r2SCAN run on Pb2CdSeTe2 [P3m1] finished: calculated smallest direct gap = 1.082 eV
r2SCAN+D3(BJ) run on MgZnO2, (001) film, about 12 Å thick ({110} on the underlying cubic axes), with Cd for the outermost Zn finished: ionization energy = 4.41 eV
HISS run on FrRb4H5 [Immm], (100) surface, 8.5 Å film finished: calculated smallest direct gap = 3.524 eV
r2SCAN+D3(BJ) run on monoclinic Au4Cu3In [No. 12], neutral copper-on-gold antisite defect (Cu_Au), relative to the pure elements, supercell of 32 atoms finished: defect formation energy = 0.29 eV